DFT results

We ran PET-OMat-S (machine-learned potential) on a neutral Ti vacancy in TiTa5Pt2 (P-4m2) (32-atom cell, from the pure elements) and found that its formation energy E_f is 2.95 eV.
We ran BEEF-vdW on a neutral cobalt antisite on the copper site (CoCu) (next to 4 Co and 8 Cu) in CoAgCu6 (P4/mmm) (supercell size: 32 atoms, reference: pure elements) (remark: doubtful: it includes the strain energy of another functional's geometry) and found that its formation energy E_f is 0.12 eV.
When a neutral barium antisite on the indium site (BaIn) in BaInO3 (Pm-3m) (supercell size: 35 atoms, reference: pure elements) is calculated with DFT-r2SCAN, the formation energy E_f is 1.53 eV.
When a neutral palladium antisite on the platinum site (PdPt) in MgPt2Pd8 (P-1) (supercell size: 33 atoms, reference: pure elements) is calculated with DFT-HSE06 (remark: doubtful: it includes the strain energy of another functional's geometry), the formation energy E_f is 0.03 eV.
When a neutral C interstitial in SrAgSi (P63/mmc) (24-atom cell, from the pure elements) is calculated with DFT-r2SCAN, the formation energy E_f is 2.19 eV.
We ran rev-vdW-DF2 on a neutral molybdenum vacancy (VMo) in Nb4MoCN4 (P3m1) (supercell size: 40 atoms, reference: pure elements) (remark: doubtful: it includes the strain energy of another functional's geometry) and found that its formation energy E_f is 4.96 eV.
We ran PET-OMat-S (machine-learned potential) on a neutral Ga vacancy in TiPdNiGa (F-43m) (32-atom cell, from the pure elements) and found that its formation energy E_f is 2.37 eV.
We ran DFT-PBEsol on a neutral Sn vacancy (site 2 of 2) in SnSi5 (P3m1) (36-atom cell, Sn-rich) (remark: doubtful: a label or description may not fit the structure that was computed) and found that its formation energy E_f is 0.54 eV.